First-principles data

When Ru$_{2}$Rh$_{4}$In$_{5}$Ga [I4mm, No. 107] is calculated with LDA, the density of states within about 0.4 eV of the Fermi energy is 0.441 states/eV per atom.
We ran LDA on Tl$_{3}$Ga$_{3}$SeS$_{2}$Te$_{3}$ [P1, No. 1] and found that its cell volume per atom is 27 Å^3/atom.
When MgPb$_{2}$ZnTe$_{4}$ [R3m, No. 160] is calculated with LDA, the electron effective mass is 0.41 mₑ.
When InGa3P3As [R3m] is calculated with PBEsol, the frequency of the lowest Γ-point optical mode (negative values denote imaginary frequencies) is 42.28 1/cm.
We ran r²SCAN on FrRbSe$_{3}$S [Cm, No. 8] (remark: doubtful: it relaxed to a cell whose proportions differ from the given one's by over 8%) and found that its cell volume per atom is 35 Å^3/atom.
We ran optB88-vdW on GeSi$_{3}$ [P2/m, No. 10] ((010) biaxial strain, ε = -1.5%) and found that its cell volume per atom is 21 Å^3/atom.
When CsRb$_{3}$Sr$_{2}$Ca$_{2}$As$_{4}$ [Fmm2, No. 42] (pressure: 1 GPa) is calculated with PBEsol (remark: doubtful), the static ε$_{r}$ is 13.
We ran PBEsol on Hf$_{3}$ZrC$_{2}$N$_{2}$ [P4/mmm, No. 123] and found that its cell volume per atom is 12 Å^3/atom.
We ran PET-OMAD-S (machine-learned potential) on AgAuHgSiSeTe$_{3}$ [P1, No. 1] and found that its VRH shear modulus G is 8.99 GPa, its VRH-averaged elastic modulus E is 24.48 GPa, its ν$_{VRH}$ is 0.361, its v$_{L}$ (polycrystal) is 2.388 km s⁻¹, its polycrystalline shear wave velocity is 1.113 km s⁻¹ and its Debye temperature (elastic) is 122.2 K.
We ran LDA on Ca$_{3}$Ga$_{2}$As$_{4}$ [C2/c, No. 15] and found that its computed bandgap energy is 0.5 eV.
We ran HSE06 on TaVWRu [P4mm, No. 99] and found that its compression modulus is 273 GPa.
When PdAlTe$_{4}$ [C2/m, No. 12] ((001) biaxial strain, ε = -0.8%) is calculated with HSE06, the cell volume per atom is 26 Å^3/atom.
When TiV2MoO6 [R3] is calculated with PBEsol, the net magnetic moment μ is 0.2 μ_B/atom.
When Ba$_{2}$AlTaO$_{6}$ [Fm-3m, No. 225] is calculated with MACE-MPA-0+D3(BJ) (machine-learned potential), the compression modulus is 170 GPa.
We ran r²SCAN on Ba$_{3}$Mg$_{4}$O$_{7}$ [Immm, No. 71] and found that its density is 4.413 g cm⁻³, its mean nearest-neighbour distance is 2.160 Å, its lattice parameter a is 3.535 Å, its lattice constant b is 4.657 Å, its cell parameter along the c axis is 28.40 Å and its mean Mg-site bond distance (CN = 6) is 2.385 Å.
When Cs4Br3I [Cmmm] (on the lattice of Fr4Br3I) is calculated with LC-ωPBE, the computed bandgap energy is 9.8 eV.
We ran r²SCAN0 on BeCu$_{2}$SnSeS$_{3}$ [P1, No. 1] and found that its computed E$_{g}$ (direct) is 2.589 eV.
We ran PBEsol on Ca$_{2}$N$_{2}$F [C2/c, No. 15] ((001) biaxial strain, ε = +2%) (remark: without LO-TO splitting) and found that its ω$_{max}$(Γ) is 1253 1/cm.
When Tl3NbO4 [Imm2] (at 2 GPa) is calculated with HSE06, the computed bandgap energy is 3.1 eV.
We ran HSE06 on CoAgSn$_{2}$ [P-3m1, No. 164] and found that its formation energy is 0.2 eV per atom.
We ran PBEsol on RbInAsH [P3m1, No. 156] and found that its VRH shear modulus G is 17.54 GPa, its VRH-averaged elastic modulus E is 43.50 GPa, its stiffness matrix element C11 is 71.60 GPa, its stiffness matrix element C12 is 22.37 GPa and its stiffness matrix element C13 is 15.24 GPa.
When Pd$_{2}$B [Pnnm, No. 58] ((100) biaxial strain, ε = -3.6%) is calculated with HSE06, the frequency of the lowest Γ-point optical mode (negative values denote imaginary frequencies) is 85.73 1/cm.
We ran PBEsol on LaAg$_{3}$Zn$_{2}$ [P6/mmm, No. 191] (remark: without LO-TO splitting) and found that its ω$_{max}$(Γ) is 205 1/cm.
We ran r²SCAN+rVV10+SOC on Ti$_{6}$HfSiC$_{4}$ [P-6m2, No. 187] and found that its density of states within about 0.4 eV of the Fermi energy is 0.430 states/eV per atom.